Simulation summary

PBEsol ΔSCF on r²SCAN+rVV10 geometries predicts that a surface O atom (bonded to H and Si, and to Al of the adsorbate; 0.1 Å above the adsorbate-free surface's top heavy atom) beside intact adsorbed Al(NEt2)3 on (101)-oriented α-cristobalite SiO2 with a single-silanol surface concentration of 4.9 × 10¹⁴ cm⁻² (at a coverage of 0.61/nm²) (remark: its lab check passed, but had no case like this; at best metastable, as a reacted form is lower) has an O 1s binding energy (referenced to the vacuum level of the adsorbate-free surface, calibrated to one measured line) of 539.42 eV and an O 1s binding energy shift relative to the substrate peak of 1.47 eV.
PBEsol ΔSCF on r²SCAN+rVV10 geometries gives an O atom (bonded to C and Si, and to Al of the surface) of intact adsorbed SiPh(OMe)3 on amorphous Al2O3 with 7.2 OH per nm² (coverage 0.45 per nm²) (remark: its lab check passed, but had no case like this; one small patch, and a learned potential made the glass; the surface is metastable, as it has a lower form) an O 1s binding energy (referenced to the vacuum level of the adsorbate-free surface, calibrated to one measured line) of 538.77 eV and an O 1s binding energy shift relative to the substrate peak of 2.73 eV.
HSE06 ΔSCF on r²SCAN+rVV10 geometries gives a surface O atom (bonded to H and Hf, and to Sn of the adsorbate; level with the adsorbate-free surface's top heavy atom; one of 2 alike) beside reacted Sn(NMe2)4 (turned into C8H25N4Sn (with H from the slab, on Hf and O)) on hydroxylated m-HfO2(-111) with 2.3 terminal OH, 2.3 bridging OH and 2.3 H2O per nm² (at a coverage of 0.76/nm²) (remark: its lab check passed, but had no case like this; other products may be lower) an O 1s binding energy (referenced to the vacuum level of the adsorbate-free surface, calibrated to one measured line) of 536.46 eV and an O 1s binding energy shift relative to the substrate peak of 1.74 eV.
HSE06 ΔSCF on r²SCAN+rVV10 geometries gives an O atom (in HO4Ru; bonded to H and Ru; accepting an H bond from O) of reacted RuO4 (turned into HO4Ru (with H from the slab, on Ge)) on germanium (100) surface (2×1) whose dimers each carry one hydrogen atom and one OH group, with all the groups on the same side of the row (at a coverage of 0.78/nm²) (remark: its lab check passed, but had no case like this; other products may be lower) an O 1s binding energy (referenced to the vacuum level of the adsorbate-free surface, calibrated to one measured line) of 535.77 eV.
r²SCAN ΔSCF on r²SCAN+rVV10 geometries predicts that a surface O atom (bonded to 2 Ta, and to Ta of the adsorbate; 1.8 Å below the adsorbate-free surface's top heavy atom) beside the adsorbed product of the step O-H* + Ta(NMe2)5 → O-Ta(NMe2)4* + HNMe2 on amorphous Ta2O5 with 4.7 OH per nm² (coverage 0.79 per nm²) (remark: its lab check passed, but had no case like this; one small patch, and a learned potential made the glass; the surface is metastable, as it has a lower form; the product may have lower forms) has an O 1s binding energy (referenced to the vacuum level of the adsorbate-free surface, calibrated to one measured line) of 535.23 eV, an O 1s binding energy shift relative to the substrate peak of 0.00 eV, a ΔBE_initial(O 1s) vs. substrate peak of -0.01 eV and an O 1s final-state shift vs. the substrate line of 0.01 eV.
PBEsol ΔSCF on r²SCAN+rVV10 geometries gives an O atom (in C4H13N2OSn; bonded to H and Sn, and to Ga of the surface) of the adsorbed product of the step O-Sn(NMe2)3* + H2O → O-Sn(NMe2)2(OH)* + HNMe2 (earlier: Sn(NMe2)4 binds at O-H and loses NMe2 as HNMe2) on β-phase Ga2O3 (010) facet with a hydroxyl layer of 5.8 terminally bound and 5.8 bridge-bonded OH per nm² (at a coverage of 0.73/nm²) (remark: its lab check passed, but had no case like this; the product may have lower forms) an O 1s binding energy (referenced to the vacuum level of the adsorbate-free surface, calibrated to one measured line) of 536.66 eV and an O 1s binding energy shift relative to the substrate peak of 0.89 eV.
HSE06 ΔSCF on r²SCAN+rVV10 geometries predicts that a surface O atom (bonded to 2 In, and to Mo of the adsorbate; 0.3 Å above the adsorbate-free surface's top heavy atom) beside intact adsorbed MoF6 on bare bixbyite In2O3(111) (coverage 0.56 per nm²) (remark: its lab check passed, but had no case like this; partly dissociated, with a bond stretched by over 18%; at best metastable, as a reacted form is lower; a bond of the surface opens) has an O 1s binding energy (referenced to the vacuum level of the adsorbate-free surface, calibrated to one measured line) of 536.30 eV and an O 1s binding energy shift relative to the substrate peak of 1.40 eV.
PBEsol ΔSCF on r²SCAN+rVV10 geometries gives an O atom (in Cl2HHfO; bonded to H and Hf, and to Zr of the surface) of the adsorbed product of the step O-HfCl3* + H2O → O-HfCl2(OH)* + HCl (earlier: HfCl4 binds at O-H and loses Cl as HCl) on surface-hydroxylated m-ZrO2(001) (7.5 OH_br/nm²) (at a coverage of 0.93/nm²) (remark: its lab check passed, but had no case like this; the product may have lower forms) an O 1s binding energy (referenced to the vacuum level of the adsorbate-free surface, calibrated to one measured line) of 536.99 eV and an O 1s binding energy shift relative to the substrate peak of 1.86 eV.